Computed values

We ran r2SCAN with HSE06 band edges on V on Cu's site in Cu2Al2Se3S in C2 and found that its PL band width W(300 K) for hole capture by the 0 state is 0.38 eV.

We ran hybrid DFT (HSE06) on Mg vacancy in MgGeAs2 in I-42d and found that its 300 K emission peak width (FWHM) for capture of a CBM electron by the -1 charge state is 0.27 eV.

We ran r2SCAN with HSE06 band edges on the Ge self-interstitial (Ge_i) in tetragonal garnet calcium metagermanate (remark: further charges may be stable) and found that its 300 K emission peak width (FWHM) for capture of a CBM electron by the +3 charge state is 0.69 eV.

When Mg on Ti's site in Mg6TiO8 in Fm-3m is calculated with r2SCAN with HSE06 band edges (remark: further charges may be stable), the 300 K emission peak width (FWHM) for capture of a CBM electron by the -1 charge state is 0.71 eV.

We ran r2SCAN+rVV10 with HSE06 band edges on substitutional vanadium on the Zn site in trigonal Zn2TeSe in P3m1, no. 156 (Wyckoff site 1b, x = 1/3, y = 2/3, z = 0.47) and found that its 300 K emission peak width (FWHM) for capture of a CBM electron by the +1 charge state is 0.28 eV.

When substitutional C on the Ga site (C_Ga) in GaAs (gallium monoarsenide) is calculated with r2SCAN with HSE06 band edges, the PL band width W(300 K) for hole capture by the 0 state is 0.20 eV.

We ran hybrid DFT (HSE06) on substitutional W on the Ta site (W_Ta) in rhombohedral Li8TaNb7O24 in R3, no. 146 and found that its PL band width W(300 K) for hole capture by the 0 state is 0.72 eV.

When substitutional Cr on the Ga site (Cr_Ga) in cubic Ga8SbAs7 in F-43m, no. 216 (at (0.13, 0.13, 0.13) on a 16e lattice site) is calculated with hybrid DFT (HSE06), the PL band width W(300 K) for hole capture by the -1 state is 0.20 eV.

When N on O's site in ScVO4 in Cmcm (site 8g at 0.24 0.98 0.25) is calculated with r2SCAN with HSE06 band edges, the 300 K emission peak width (FWHM) for capture of a CBM electron by the 0 charge state is 0.64 eV.

We ran r2SCAN+rVV10 with HSE06 band edges on substitutional Al on the Mg site (Al_Mg) in orthorhombic MgMoTeO6 (magnesium tellurite molybdate) in P21212, no. 18 (remark: further charges may be stable) and found that its PL band width W(300 K) for hole capture by the 0 state is 0.67 eV.

We ran r2SCAN with HSE06 band edges on Rh vacancy in Sr6YRh(BO3)6 in R-3 (remark: further charges may be stable) and found that its 300 K emission peak width (FWHM) for capture of a CBM electron by the -2 charge state is 0.84 eV.

When a vacancy on the S sublattice (V_S) in trigonal Li4P2S6 (lithium hexathiohypodiphosphate) in P-3m1, no. 164 (on the 6i (0.44, 0.56, 0.75) site) is calculated with r2SCAN with HSE06 band edges (remark: further charges may be stable), the 300 K emission peak width (FWHM) for capture of a CBM electron by the +1 charge state is 0.58 eV.